Computed values

When an In atom (with a share of the trapped electrons; neighbours O at 2.11, 2.17, 2.21 and 2.54 Å; nearest metal Zn at 2.73 Å; 1.75 Å from the defect) at an O vacancy holding one H (charge -1; as H on metal; the missing O was bonded to 3 In and 1 Ga; nearest metals Zn at 1.4 Å, In at 1.8 Å, In at 2.3 Å, Ga at 3.0 Å and Ga at 3.5 Å) in amorphous InGaZnO4 of low density (5.53 g/cm³) is calculated with r²SCAN (remark: not checked against measurements; a learned potential made the glass; metals trap two of the electrons, and in HSE06 such forms are almost never as stable as charge +1; includes a lasting rearrangement of the glass; without the cell's charged background, about 0.2 eV higher per unit of positive charge; with the core hole its sign may differ), the initial-state In 1s binding-energy shift (relative to its element's mean in the defect-free film) is 0.30 eV and the initial-state In 1s binding-energy shift (relative to the same atom without the defect) is 0.41 eV.